First-principles data

With TPSS, we obtain for Pd2Ni2SiGe3 (space group No. 6) a density of states within about 0.2 eV of the Fermi level of 0.322 states/eV per atom.